NH2 on CH3-passivated amorphous SiO2 with 4.1 Si-bound CH3 groups per square nanometre, non-dissociative adsorption, θ = 0.69 nm⁻² / r2SCAN+rVV10 (remark: one small patch, and a learned potential made the glass) / substrate deformation energy E_def,sub 0.01 eV / E(adsorbate in adsorbed geometry) − E(relaxed free adsorbate) 0.01 eV / interaction energy between the deformed adsorbate and the deformed surface -0.38 eV / ΔEc,nl on adsorption (nonlocal dispersion term) -0.14 eV / change in zero-point energy upon adsorption 0.05 eV / harmonic wavenumber of the highest-frequency adsorbate mode 3447 cm^-1